transition-state theory on rev-vdW-DF2//r2SCAN+rVV10 predicts that the reaction Ru(chd)(CO)3 → Ru(chd)(CO)2* + CO* (Ru(chd)(CO)3 = tricarbonyl(1,3-cyclohexadiene)ruthenium) on bare Pt(111) (1.07 nm² cell, gas at 10 Pa) (remark: this method missed its lab check on sticking probabilities; a lower path may exist; its electronic state is in doubt) has a log10 of the reverse rate constant in s⁻¹ (250 °C) of 3.7 and a log10 of the reaction probability per collision (250 °C) of 0.0.

RPBE predicts that the Σ7 (321)[-111] symmetric tilt grain boundary in CsCl-type RhAl (remark: not checked against measurements) has a work of separation of 2.61 J/m².

r2SCAN+SOC gives AuTe₂I (#51) (r2SCAN-relaxed structure, b < c < a) (remark: without dispersion, so weakly bound layers or chains may lie too far apart; its Fermi surface is small, so slight doping could change this greatly) a ballistic conductance per area (across the (001) plane) of 0.0388 ×10¹⁵ S/m², a ballistic conductance per area (across the (100) plane) of 0.0192 ×10¹⁵ S/m², a ballistic conductance per area (across the (010) plane) of 0.0574 ×10¹⁵ S/m², a ballistic conductance per area (across the (110) plane) of 0.0557 ×10¹⁵ S/m², a ballistic conductance per area (across the (101) plane) of 0.0374 ×10¹⁵ S/m² and a ballistic conductance per area (across the (011) plane) of 0.0539 ×10¹⁵ S/m².

PBEsol + Boltzmann transport with a constant mean free path gives Zr5Sn4 (P63/mcm) (r2SCAN structure) (remark: the same calculation in r2SCAN missed its lab check; so anisotropic that a polycrystal's value can lie far from the mean) an ordinary weak-field Hall coefficient at 295 K (negative if electron-like) (field along a) of 1.59 ×10⁻¹⁰ m³/C, an ordinary weak-field Hall coefficient at 295 K (negative if electron-like) (field along c) of 7.75 ×10⁻¹⁰ m³/C and an ordinary weak-field Hall coefficient at 295 K (negative if electron-like) (averaged over directions) of 3.64 ×10⁻¹⁰ m³/C.

DD-PBE0 gives O-vacancy defect in a-In-Ga-Zn-O of metal composition In:Ga:Zn = 1:3:2 (atomic) (remark: a learned potential made the glass; not checked against measurements) a standard deviation over sites of the lowest single-hop barrier (charge +2, the vacancy moves) of 0.35 eV.

HSE gives an O interstitial defect complexed with a substitutional N impurity at the C site in 4H-SiC (lowest formation energy configuration for each q) (remark: not checked against measurements) a change in formation energy at a hydrostatic volume change of -1.5% (charge -1, Fermi level at the valence band top) of 156 meV, a change in formation energy at a hydrostatic volume change of +1.5% (charge -1, Fermi level at the valence band top) of -152 meV, a change in formation energy at -2% biaxial strain in the (001) plane (charge -1, Fermi level at the valence band top) of 293 meV, a change in formation energy at +2% biaxial strain in the (001) plane (charge -1, Fermi level at the valence band top) of -513 meV, a change in formation energy at -1% strain under uniaxial stress along [100] in the most favourable orientation (charge -1, Fermi level at the valence band top) of 4 meV and a change in formation energy at +1% strain under uniaxial stress along [100] in the most favourable orientation (charge -1, Fermi level at the valence band top) of -120 meV.

ωB97X-D3(BJ) gives the gas-phase silylation MoH2Cp2 + SiH2Cl2 → MoH(SiHCl2)Cp2 + H2 a reaction entropy at 298 K and 1 bar of -50.3 J/(mol K) and a zero-point contribution to the reaction enthalpy of -11.3 kJ/mol.

HSE gives amorphous In–Hf mixed oxide, In:Hf = 5:1 in at.% (remark: a learned potential made the glass; not checked against measurements) a share of the lowest empty state on In of 42 %, a share of the lowest empty state on Hf of 2 % and a share of the lowest empty state on O of 55 %.

r²SCAN predicts that Cu (Fm-3m) (in tension along [111], other stresses relaxed) (remark: past the first instability in r2SCAN) has a strain energy (at 12.5% tensile strain) of 99.9 meV/atom, a strain energy (at 15% tensile strain) of 135.7 meV/atom, a strain energy (at 17.5% tensile strain) of 173.8 meV/atom, a strain energy (at 18.1% tensile strain) of 182.9 meV/atom, a strain energy (at 18.8% tensile strain) of 192.8 meV/atom and a strain energy (at 20% tensile strain) of 212.7 meV/atom.

rev-vdW-DF2 gives SiBrI2 adsorbed on Si-terminated NbSi2(10-12) a net Bader charge on the adsorbate of -0.45 e, a work function change on adsorption (one adsorbate per 1.53 nm²) of 0.10 eV and a highest harmonic wavenumber of the adsorbate of 383 cm-1.

ωB97X-D3(BJ) gives the WCl₆ + Al(C₂H₅)₃ → W(C₂H₅)Cl₅ + Al(C₂H₅)₂Cl TS (ligand exchange, gas phase) (singlet reaction channel) a Al-Cl distance (forming bond) of 2.30 Å and a Al-Cl Mayer bond order (forming bond) of 0.51.

LAK predicts that WGe₂ (#62) (crystal structure from r2SCAN, cell edges b, a, c in order of increasing length) has a ballistic conductance per area (across the (001) plane) of 0.0865 ×10¹⁵ S/m², a ballistic conductance per area (across the (100) plane) of 0.0797 ×10¹⁵ S/m², a ballistic conductance per area (across the (010) plane) of 0.105 ×10¹⁵ S/m², a ballistic conductance per area (across the (110) plane) of 0.101 ×10¹⁵ S/m², a ballistic conductance per area (across the (101) plane) of 0.0878 ×10¹⁵ S/m² and a ballistic conductance per area (across the (011) plane) of 0.104 ×10¹⁵ S/m².

HSE06 on r2SCAN geometries predicts that a Ga atom (bonded to 4 O; 2.86 Å from the defect) at interstitial H (charge -1; as a hydroxyl; nearest metals Ga at 2.3 Å, Ga at 2.5 Å, In at 2.7 Å, In at 2.9 Å and Ga at 2.9 Å) in a-InGaZnO₄ (cooling rate 3 K/ps) (remark: such values missed their lab check; a learned potential made the glass; it may ionize in a larger cell; metals trap two of the electrons, and in HSE06 such forms are almost never as stable as charge +1; includes a lasting rearrangement of the glass) has a quadrupole coupling C_Q of ⁷¹Ga of 22.4 MHz.

LAK on r2SCAN geometries gives an O atom (bonded to 1 In, 1 Ga and 1 Zn; 3.26 Å from the defect) at an O vacancy (charge 0; the missing O was bonded to 4 In; nearest metals In at 1.7 Å, In at 2.1 Å, In at 2.2 Å, In at 2.4 Å and Ga at 3.4 Å) in non-crystalline In–Ga–Zn oxide with [In]:[Ga]:[Zn] = 3:1:2 (remark: such values missed their lab check; a learned potential made the glass; includes a lasting rearrangement of the glass; the sign means little, as η is near 1) a quadrupole coupling C_Q of ¹⁷O of -2.43 MHz.

rev-vdW-DF2 gives the reaction TaH2(Cp)* → TaH2* + (Cp)* on Si-terminated TaSi2(10-12) (remark: this method puts whole depositions too far uphill; the surface itself rearranges) a reaction energy (each species adsorbed separately) of 1.97 eV.

rev-vdW-DF2//r2SCAN+rVV10 gives the reaction MoO2Cl2 → MoO2Cl* + Cl* at a full inhibitor layer of pyrrole (bound by pyrrole → C4H4N* + ½ H2; 4.6 per nm²), less one molecule per cell, on pristine Mo(110) (1.54 nm² surface unit cell) (remark: not checked against measurements; from a constrained structure, not a true saddle; the inhibitors move aside, over an unknown barrier) a transition-state energy (relative to the separated reactants) of -1.89 eV and an activation barrier (from the adsorbed state) of 2.07 eV.